Within DFT-r2SCAN, FeAgGa intermetallic (P4/nmm, #129) is found to have an absolute value of eQV_zz/h at the gallium nucleus of 3.93 MHz and a highest zero-field quadrupole resonance frequency of the Ga nuclei of 1.97 MHz. Within DFT-r2SCAN, the tantalum aluminum boride Ta$_{5}$Al$_{3}$B (P6$_{3}$/mcm, #193) is found to have an absolute value of eQV_zz/h at the boron nucleus of 0.550 MHz and a highest zero-field quadrupole resonance frequency of the B nuclei of 0.275 MHz. monoclinic Sc₂MgHfP₄ (No. 10) was studied in DFT-r2SCAN, where its absolute value of eQV_zz/h at the hafnium nucleus equals 391 MHz and its highest zero-field quadrupole resonance frequency of the Hf nuclei equals 82.1 MHz. Zr$_{3}$RuZn$_{2}$ intermetallic (P$\bar{3}$m1, #164) was studied in DFT-r2SCAN, where its absolute value of eQV_zz/h at the zinc nucleus equals 0.180 MHz and its highest zero-field quadrupole resonance frequency of the Zn nuclei equals 0.054 MHz. BaPd$_{2}$Au intermetallic (R$\bar{3}$m, #166) was studied in DFT-r2SCAN, where its absolute value of eQV_zz/h at the palladium nucleus equals 207 MHz and its highest zero-field quadrupole resonance frequency of the Pd nuclei equals 62.1 MHz. Within DFT-r2SCAN, the titanium gallium antimonide Ti$_{10}$Ga$_{3}$Sb$_{3}$ (P$\bar{6}$2m, #189) is found to have an absolute value of eQV_zz/h at the antimony nucleus of 142 MHz and a highest zero-field quadrupole resonance frequency of the Sb nuclei of 37.8 MHz. Na2ReF7 (C2/c) was studied in DFT-r2SCAN, where its absolute value of eQV_zz/h at the rhenium nucleus equals 854 MHz and its highest zero-field quadrupole resonance frequency of the Re nuclei equals 244 MHz. Within DFT-r2SCAN, the potassium lanthanum molybdenum oxide KLaMo$_{2}$O$_{8}$ (P$\bar{3}$m1, #164) is found to have an absolute value of eQV_zz/h at the lanthanum nucleus of 73.6 MHz, a highest zero-field quadrupole resonance frequency of the La nuclei of 15.8 MHz, a Mo-site V$_{zz}$ of 0.32 ×10²¹ V/m², a (V$_{xx}$ − V$_{yy}$)/V$_{zz}$ at the Mo site of 0.00, an absolute value of eQV_zz/h at the molybdenum nucleus of 0.169 MHz and a highest zero-field quadrupole resonance frequency of the Mo nuclei of 0.051 MHz. Within r2SCAN+rVV10, La$_{6}$Sb$_{2}$AsSe$_{3}$ (C2/m, #12) is found to have an absolute value of eQV_zz/h at the arsenic nucleus of 9.78 MHz and a highest zero-field quadrupole resonance frequency of the As nuclei of 4.94 MHz. Ta$_{2}$CoRh$_{5}$ intermetallic (Pbam, #55) was studied in DFT-r2SCAN, where its absolute value of eQV_zz/h at the cobalt nucleus equals 36.2 MHz and its highest zero-field quadrupole resonance frequency of the Co nuclei equals 7.35 MHz. Within r2SCAN+U, the copper magnesium iron oxide Cu$_{3}$MgFe$_{4}$O$_{12}$ (Im$\bar{3}$, #204) is found to have an absolute value of eQV_zz/h at the oxygen nucleus of 6.28 MHz and a highest zero-field quadrupole resonance frequency of the O nuclei of 1.84 MHz. Within r2SCAN+rVV10, Li(NH3)B3H8 (Cc) is found to have an absolute value of eQV_zz/h at the nitrogen nucleus of 3.65 MHz and a highest zero-field quadrupole resonance frequency of the N nuclei of 2.79 MHz.